{"compound": "SrYPd2In4", "space_group": "Amm2", "method": "r2SCAN", "volume [Å³/atom]": 23.2}
{"compound": "strontium palladium germanide (SrPdGe2)", "space_group": "Cmcm", "method": "r2SCAN", "interband ε2 (3 eV)": 9.1, "interband ε2 (5 eV)": 7.3}